r²SCAN run on 24R-silicon carbide (No. 160), lithium substituting for silicon (Li_Si) (site 4 of 8), 12.5% Li doping (remark: doubtful: the moment doesn't fit the electron count, so bands are partly filled on this k-mesh) finished: calculated highest occupied to lowest unoccupied eigenvalue gap = 0.000 eV